Computed values

We ran PBEsol on AuAgSn₂ in Pmma and found that its formation energy is -0.12 eV/atom. When PtAgSn2 in P-3m1 is calculated with PBE, the formation energy is -0.29 eV/atom.